Computed values

## AlRuHf₄ in I422
PBEsol+DMFT results
largest lasting moment of a d shell in the paramagnet: 0.055 μB
largest instantaneous moment of a d shell: 1.478 μB
mass enhancement of the quasiparticles: 1.020

## TlIrFeHf in F4̄3m
DFT (r2SCAN) results
density of states within about 0.2 eV of the Fermi level: 0.307 states/eV per atom
mean Fermi velocity: 2.159 10⁵ m/s

## TiPt6Pd in P4/mmm, at 10 GPa
PET-OMAD-S (machine-learned potential) results
volume: 14.2 Å³/atom

## HfTlLiF₆ in P312
hybrid DFT (HSE06) results
calculated band gap: 6.82 eV

## PtMn₃As in P4̄m2
TM results
remark: doubtful: the cell isn't fully relaxed
net magnetic moment: 0.00 μB/atom

## CdZn2As2 in R-3m
rev-vdW-DF2 results
density of states within about 0.2 eV of the Fermi level: 0.373 states/eV per atom

## Hf2TaAlC4 in Pmmm
DFT-PBEsol results
density of states within about 0.2 eV of the Fermi level: 0.125 states/eV per atom
shear modulus (Hill average): 175.2 GPa
Young's modulus (Hill average): 425.3 GPa
Poisson's ratio (Hill average): 0.214
longitudinal speed of sound in a polycrystal: 6.558 km/s
transverse speed of sound in a polycrystal: 3.957 km/s

## HgHf₅ in P4/mmm
MACE-MPA-0 (machine-learned potential) results
volume: 22.0 Å³/atom

## ordered Ta₀.₂₅Nb₀.₇₅VAl in Pmm2, ε_biax = +1% in the (001) plane
DFT (r2SCAN) results
longest distance from Al to its first shell of neighbours: 3.032 Å
strain normal to the (001) plane: -0.810 %

## MoV₆ in R3̄
MACE-MPA-0 (machine-learned potential) results
remark: without LO-TO splitting
highest zone-center phonon frequency: 248 cm-1

## cubic Hf3N4 in I-43d, +1.5% uniaxial strain along [110]
DFT-PBEsol results
remark: doubtful
static dielectric constant: 37.8
experimental value: Hf3N4 (amorphous): static permittivity 30 (film, grown by atomic layer deposition)

## AlZn₂Au₃ in Cmmm
hybrid DFT (HSE06) results
remark: without LO-TO splitting
highest zone-center phonon frequency: 249 cm-1